Within r2SCAN, a free-standing 1.28 nm diameter [110] nanowire of HfN (Fm-3m) (36 atoms per repeat, as Hf18N18, in a competing spin state with moments of up to 0.43 μB that sum to 0.41 μB) (remark: magnetic here, unlike the bulk, perhaps spuriously) is found to have a total energy per 36-atom cell referenced to the spin configuration whose moments reach 0.43 μB and add up to 0.41 μB of 0.00 eV.